Computed values

DFT-LDA run on Mn3Si (Pm-3n), spins alternating (111) planes finished: calculated band gap = 0.00 eV [experimental value: Mn3Si (Fm-3m): band gap 0 eV (metallic, no gap)]
SevenNet-0 (machine-learned potential) run on tetragonal Hg₂Mg₅S₇ (I-4m2) finished: energy of formation = -1.04 eV per atom
DFT (PBEsol) run on tetragonal ScPd₂Co (P4/mmm) finished: bulk modulus = 163 GPa
SG4 run on hexagonal BaAuSn (P6₃/mmc) finished: energy of formation = -0.67 eV per atom
HSE06+D3(BJ) run on tetragonal EuOBr (P4/nmm), +2.4% [001] uniaxial strain, lateral dimensions fixed (remark: doubtful) finished: calculated band gap = 2.20 eV
PBEsol+DMFT run on tetragonal MoCrPt₆ (P4/mmm), under biaxial strain of +1% in the (100) plane finished: calculated band gap = 0.00 eV
hybrid DFT (HSE06) run on cubic VGaF₃ (Pm-3m), under biaxial strain of -2% in the (001) plane finished: net moment = 0.00 μB per atom
MS-PBEl run on monoclinic RhSnS (P2₁/c) finished: median energy of the optical transitions = 2.356 eV
DFT (PBEsol) run on tetragonal Sc₂LiCu₂ (I4/mmm), lattice fixed to that of Sc₂PtCu₂ finished: density of states within about 0.2 eV of the Fermi level = 0.633 states/eV per atom, shear modulus (Hill average) = 34.78 GPa, Young's modulus (Hill average) = 91.96 GPa, elastic constant C11 = 108.6 GPa, elastic constant C12 = 78.73 GPa, elastic constant C13 = 66.48 GPa
TASK run on C14H10P4 (P-1) finished: mean electron mass = 1.21 electron masses
HSE06+D3 run on rhombohedral C₄F₆ (R-3m), external pressure of 3 GPa (remark: doubtful) finished: mean electron mass = 4.14 electron masses
vdW-DF-C09 run on monoclinic ordered ZnPb₂I₅.₅Br₀.₅ (Pm) finished: hole mass (harmonic mean over directions) = 1.473 m_e
hybrid DFT (HSE06) run on tetragonal Co₂PtNi₂Al₅ (P4mm) (remark: doubtful: it includes the strain energy of another functional's geometry) finished: energy of formation = -0.69 eV per atom
hybrid DFT (HSE06) run on monoclinic Sr₂Zn₂As₃ (C2/m), under biaxial strain of -2.4% in the (001) plane finished: calculated band gap = 0.59 eV
DFT (r2SCAN) run on trigonal Mo₂CrRuN₄ (P3m1), ordered, space group P3m1, 9% unlike pairs finished: volume = 9.6 Å³ per atom
DFT (PBEsol) run on AgCu4NiSn2 (Pmm2), -2% uniaxial strain along [010] finished: volume = 14.2 Å³ per atom
hybrid DFT (HSE06) run on triclinic Ba₂MnN₃ (P-1) finished: calculated smallest direct gap = 1.529 eV, largest spin moment on one atom = 1.587 μB
DFT (r2SCAN) run on tetragonal CdLa₅S₈ (I-4) finished: volume = 24.0 Å³ per atom
BLYP run on SnHg3S4 (P-43m) finished: mean electron mass = 0.32 electron masses
WC run on rhombohedral Nb₂Fe₃Ni (R-3m), moments aligned in the same direction finished: density of states within about 0.2 eV of the Fermi level = 0.984 states/eV per atom, spin polarisation near the Fermi level = 21.09 %, largest spin moment on one atom = 1.187 μB
MS2 run on tetragonal BeAg₂GeS₄ (I-4) (remark: doubtful: it includes the strain energy of another functional's geometry) finished: energy of formation = -0.46 eV per atom
DFT (PBEsol) run on hexagonal Nb₂VMn₃ (P6₃/mmc), moments aligned in the same direction finished: volume = 13.2 Å³ per atom
PBEsol+DMFT run on RuCo4NiGa2 (R-3m) finished: calculated band gap = 0.00 eV
PET-OMAD-S (machine-learned potential) run on tetragonal BaMg₂Au₂ (I4/mmm), +1.5% [001] uniaxial strain finished: energy relative to the unstrained cell = 0.775 meV/atom, uniaxial stress, positive in tension = 0.694 GPa